## the gas-phase reaction NiHCl → Ni + HCl
transition-state theory on ωB97M-V//PBE0-D3(BJ) results
remark: not checked against measurements; the program warned about an electronic state
log10 of the high-pressure rate constant in s⁻¹ (200 °C): -6.9
log10 of the high-pressure rate constant in s⁻¹ (300 °C): -3.3
log10 of the high-pressure rate constant in s⁻¹ (400 °C): -0.9

## gas-phase reaction SbH2(tBu) → SbH + isobutane
transition-state theory on PBE0-D3(BJ) results
remark: not checked against measurements; the products need a change of spin
log10 of the high-pressure rate constant in s⁻¹ (200 °C): -5.8
log10 of the high-pressure rate constant in s⁻¹ (300 °C): -2.4
log10 of the high-pressure rate constant in s⁻¹ (400 °C): 0.0

## the gas-phase reaction Si(NHiPr)(OMe)3 → Si(NH2)(OMe)3 + propene
transition-state theory on ωB97M-V//PBE0-D3(BJ) results
remark: not checked against measurements
log10 of the high-pressure rate constant in s⁻¹ (200 °C): -20.3
log10 of the high-pressure rate constant in s⁻¹ (300 °C): -14.5
log10 of the high-pressure rate constant in s⁻¹ (400 °C): -10.3

## gas-phase reaction Nb(NMe2)5 → NbH(NMe2)4 + MeN=CH2
transition-state theory on ωB97M-V//PBE0-D3(BJ) results
remark: not checked against measurements; the saddle lies below the separated products
log10 of the high-pressure rate constant in s⁻¹ (200 °C): -3.1
log10 of the high-pressure rate constant in s⁻¹ (300 °C): -0.2
log10 of the high-pressure rate constant in s⁻¹ (400 °C): 1.8

## the gas-phase reaction SnH3(NH2) → SnH2 + NH3
transition-state theory on ωB97M-V//PBE0-D3(BJ) results
remark: not checked against measurements
log10 of the high-pressure rate constant in s⁻¹ (200 °C): -9.9
log10 of the high-pressure rate constant in s⁻¹ (300 °C): -5.9
log10 of the high-pressure rate constant in s⁻¹ (400 °C): -3.0

## gas-phase reaction GeH3(OMe) → GeH4 + HCHO
transition-state theory on ωB97M(2)//PBE0-D3(BJ) results
remark: not checked against measurements; a structure keeps a stray imaginary mode
log10 of the high-pressure rate constant in s⁻¹ (200 °C): -18.9
log10 of the high-pressure rate constant in s⁻¹ (300 °C): -13.4
log10 of the high-pressure rate constant in s⁻¹ (400 °C): -9.4

## gas-phase reaction SeH(CF3) → Se + CHF3
transition-state theory on ωB97M-V results
remark: not checked against measurements; the products need a change of spin
log10 of the high-pressure rate constant in s⁻¹ (200 °C): -15.9
log10 of the high-pressure rate constant in s⁻¹ (300 °C): -10.9
log10 of the high-pressure rate constant in s⁻¹ (400 °C): -7.3

## gas-phase reaction Al(iPr)Cl2 → AlHCl2 + propene
transition-state theory on r2SCAN-D4//PBE0-D3(BJ) results
remark: not checked against measurements
log10 of the high-pressure rate constant in s⁻¹ (200 °C): -2.1
log10 of the high-pressure rate constant in s⁻¹ (300 °C): 0.5
log10 of the high-pressure rate constant in s⁻¹ (400 °C): 2.4